DFT results

Calculations on the (0 1 0) ordered In$_{0.8}$Al$_{0.2}$P$_{0.4}$As$_{0.6}$ surface in Cm (8.4 Å film) with HSE06 yield a mean distance to the nearest neighbour of 2.498 Å, a distance between the film's outermost nuclei of 7.088 Å and a shortest distance between two atoms of 2.322 Å. With PBEsol, we obtain for the (010) surface of Ba2AuCu in Amm2 (9.1 Å film) a mean distance to the nearest neighbour of 2.912 Å, a distance between the film's outermost nuclei of 6.915 Å and a shortest distance between two atoms of 2.621 Å. With r2SCAN, we obtain for the (10$\bar{1}$0) TaWCo$_{4}$ surface in P6$_{3}$mc (8.1 Å film) a mean distance to the nearest neighbour of 2.389 Å, a distance between the film's outermost nuclei of 6.890 Å and a shortest distance between two atoms of 2.195 Å. Calculations on a (100) surface slab of BaRuIrAs$_{2}$ (about 8 Å thick, with Cu for the outermost Ru) with PBEsol yield a mean distance to the nearest neighbour of 2.541 Å, a height between the outermost atoms of 7.094 Å and a distance from a replaced site to the nearest atom of the rest of the film of 2.324 Å. Calculations on a sheet of Hf2S3Te in C2/m (3 layers) with HSE06+D3 yield a mean distance to the nearest neighbour of 2.583 Å, a height between the outermost atoms of 15.96 Å and a mean spacing of the layers of 6.341 Å. Calculations on the (1 0 1) Pd$_{4}$Si surface in P4/nbm (9.1 Å film) with r2SCAN yield a mean distance to the nearest neighbour of 2.366 Å, a distance between the film's outermost nuclei of 7.876 Å and a shortest distance between two atoms of 2.280 Å. Calculations on the (010) surface of Ta2Nb3Ru in Cmmm (13.6 Å film) with r2SCAN yield a mean distance to the nearest neighbour of 2.742 Å, a distance between the film's outermost nuclei of 11.46 Å and a shortest distance between two atoms of 2.631 Å. Calculations on the (100) surface of Sr2CoPtO6 in I4/m (10.5 Å film) with PBEsol yield a mean distance to the nearest neighbour of 2.000 Å, a distance between the film's outermost nuclei of 10.04 Å and a shortest distance between two atoms of 1.662 Å. With r2SCAN, we obtain for the (111) surface of Sc6Sn2N in Fm-3m (20.5 Å film) a mean distance to the nearest neighbour of 2.413 Å, a distance between the film's outermost nuclei of 18.19 Å and a shortest distance between two atoms of 2.190 Å. Calculations on the (1 0 0) HfRhAl surface in Pnma (12.6 Å film) with r2SCAN yield a mean distance to the nearest neighbour of 2.528 Å, a distance between the film's outermost nuclei of 11.67 Å and a shortest distance between two atoms of 2.452 Å. Calculations on a (001) surface slab of LaPtGa$_{2}$ (about 9 Å thick (on the ordered crystal's own axes), with Al for the outermost Ga) with PBEsol yield a mean distance to the nearest neighbour of 2.646 Å, a height between the outermost atoms of 6.696 Å and a distance from a replaced site to the nearest atom of the rest of the film of 2.421 Å. Calculations on the (11$\bar{2}$0) Rh$_{3}$NiGa$_{2}$ surface in P$\bar{3}$m1 (4.2 Å film) with r2SCAN yield a mean distance to the nearest neighbour of 2.518 Å, a distance between the film's outermost nuclei of 2.308 Å and a shortest distance between two atoms of 2.492 Å. Calculations on a two-dimensional crystal of CaPb$_{2}$O$_{2}$Cl$_{2}$ in C2/m (1 layer) with r2SCAN+rVV10 yield a mean distance to the nearest neighbour of 2.389 Å, a height between the outermost atoms of 3.759 Å, a lattice constant a of 3.816 Å and a lattice constant b of 12.69 Å. With r2SCAN, we obtain for the (1 1 0) HfPdCu surface in P4/mmm (4.7 Å film) a mean distance to the nearest neighbour of 2.608 Å, a distance between the film's outermost nuclei of 2.414 Å and a shortest distance between two atoms of 2.596 Å. With PBEsol, we obtain for the (11-20) surface of Ti4CrAlC2 in P-6m2 (4.5 Å film) a mean distance to the nearest neighbour of 2.133 Å, a distance between the film's outermost nuclei of 2.974 Å and a shortest distance between two atoms of 1.951 Å. Calculations on the (1 0 0) IrPdZnSn surface in I$\bar{4}$m2 (12.4 Å film) with r2SCAN yield a mean distance to the nearest neighbour of 2.657 Å, a distance between the film's outermost nuclei of 11.00 Å and a shortest distance between two atoms of 2.551 Å. With PBEsol, we obtain for the (1 0 0) PdAgF$_{4}$ surface in C2/m (14.3 Å film) a mean distance to the nearest neighbour of 2.050 Å, a distance between the film's outermost nuclei of 13.24 Å and a shortest distance between two atoms of 1.955 Å. With HSE06, we obtain for the (10$\bar{1}$1) BaCa$_{2}$P$_{2}$ surface in P$\bar{3}$m1 (10.8 Å film) a mean distance to the nearest neighbour of 2.949 Å, a distance between the film's outermost nuclei of 9.227 Å and a shortest distance between two atoms of 2.827 Å. With HSE06, we obtain for the (11$\bar{2}$0) Pb$_{4}$CdS$_{3}$Se$_{2}$ surface in R3m (8.3 Å film) a mean distance to the nearest neighbour of 2.693 Å, a distance between the film's outermost nuclei of 6.982 Å and a shortest distance between two atoms of 2.539 Å. Calculations on the (100) surface of SmCoGe in Pnma (3.6 Å film) with PBEsol (remark: doubtful) yield a mean distance to the nearest neighbour of 2.366 Å, a distance between the film's outermost nuclei of 2.287 Å and a shortest distance between two atoms of 2.330 Å. Calculations on a (110) film of Y4AgAl3 (about 10 Å thick, with Ga for the outermost Al) with PBEsol yield a mean distance to the nearest neighbour of 3.004 Å, a height between the outermost atoms of 7.765 Å and a distance from a replaced site to the nearest atom of the rest of the film of 3.016 Å. Calculations on the (0 1 0) CaAgSb surface in Pnma (6.8 Å film) with PBEsol yield a mean distance to the nearest neighbour of 2.891 Å, a distance between the film's outermost nuclei of 5.129 Å and a shortest distance between two atoms of 2.766 Å. Calculations on the (100) surface of CaMnRuGe2 in I-4m2 (6.0 Å film) with PBEsol yield a mean distance to the nearest neighbour of 2.535 Å, a distance between the film's outermost nuclei of 4.476 Å and a shortest distance between two atoms of 2.366 Å. Calculations on the (10$\bar{1}$1) VMo$_{6}$ surface in R$\bar{3}$m (11.2 Å film) with r2SCAN yield a mean distance to the nearest neighbour of 2.581 Å, a distance between the film's outermost nuclei of 10.20 Å and a shortest distance between two atoms of 2.438 Å.